## isolated neutral Cr–I atom pair, lowest electronic state found, classical scattering, repulsive part of the potential, Cr projectile on a stationary I target, lab-frame energy
scalar-relativistic r²SCAN results
remark: not checked against measurements
−(1/N)(dE/dx)_n at E = 141 eV: 273 eV Å²
−(1/N)(dE/dx)_n at E = 423 eV: 504 eV Å²
−(1/N)(dE/dx)_n at E = 1410 eV: 869 eV Å²
−(1/N)(dE/dx)_n at E = 4229 eV: 1360 eV Å²

## isolated neutral Be–Se atom pair, lowest electronic state found, classical scattering, repulsive part of the potential, Be projectile on a stationary Se target, lab-frame energy
scalar-relativistic r²SCAN results
remark: not checked against measurements
−(1/N)(dE/dx)_n at E = 111 eV: 41.7 eV Å²
−(1/N)(dE/dx)_n at E = 334 eV: 64.8 eV Å²
−(1/N)(dE/dx)_n at E = 1114 eV: 93.5 eV Å²
−(1/N)(dE/dx)_n at E = 3342 eV: 107 eV Å²

## an isolated pair of neutral He and Y atoms, lowest electronic state found, classical scattering by the repulsive part of the potential, He striking Y at rest, by laboratory energy
scalar-relativistic r²SCAN results
remark: not checked against measurements
−(1/N)(dE/dx)_n at E = 105 eV: 14.5 eV Å²
−(1/N)(dE/dx)_n at E = 314 eV: 21.0 eV Å²
−(1/N)(dE/dx)_n at E = 1045 eV: 26.4 eV Å²
−(1/N)(dE/dx)_n at E = 3135 eV: 27.2 eV Å²

## isolated neutral Be–I atom pair, lowest electronic state found, classical scattering, repulsive part of the potential, I projectile on a stationary Be target, lab-frame energy
scalar-relativistic r²SCAN results
remark: not checked against measurements
−(1/N)(dE/dx)_n at E = 1508 eV: 506 eV Å²
−(1/N)(dE/dx)_n at E = 4524 eV: 801 eV Å²
−(1/N)(dE/dx)_n at E = 15081 eV: 1170 eV Å²

## isolated neutral H–Nb atom pair, lowest electronic state found, classical scattering, repulsive part of the potential, Nb projectile on a stationary H target, lab-frame energy
scalar-relativistic r²SCAN results
remark: not checked against measurements
−(1/N)(dE/dx)_n at E = 9317 eV: 217 eV Å²
−(1/N)(dE/dx)_n at E = 27951 eV: 301 eV Å²
−(1/N)(dE/dx)_n at E = 93169 eV: 333 eV Å²
−(1/N)(dE/dx)_n at E = 279507 eV: 315 eV Å²

## isolated neutral Mg–Sb atom pair, lowest electronic state found, classical scattering, repulsive part of the potential, Sb projectile on a stationary Mg target, lab-frame energy
scalar-relativistic r²SCAN results
remark: not checked against measurements; the basis may hold a barely bound electron too tightly
−(1/N)(dE/dx)_n at E = 18029 eV: 2690 eV Å²

## isolated neutral Si–Sr atom pair, lowest electronic state found, classical scattering, repulsive part of the potential, Si projectile on a stationary Sr target, lab-frame energy
scalar-relativistic r²SCAN results
remark: not checked against measurements
−(1/N)(dE/dx)_n at E = 132 eV: 193 eV Å²
−(1/N)(dE/dx)_n at E = 396 eV: 328 eV Å²
−(1/N)(dE/dx)_n at E = 1321 eV: 518 eV Å²
−(1/N)(dE/dx)_n at E = 3962 eV: 725 eV Å²

## isolated neutral P–Sc atom pair, lowest electronic state found, classical scattering, repulsive part of the potential, Sc projectile on a stationary P target, lab-frame energy
scalar-relativistic r²SCAN results
remark: not checked against measurements
−(1/N)(dE/dx)_n at E = 245 eV: 385 eV Å²
−(1/N)(dE/dx)_n at E = 735 eV: 676 eV Å²
−(1/N)(dE/dx)_n at E = 2451 eV: 994 eV Å²
−(1/N)(dE/dx)_n at E = 7354 eV: 1310 eV Å²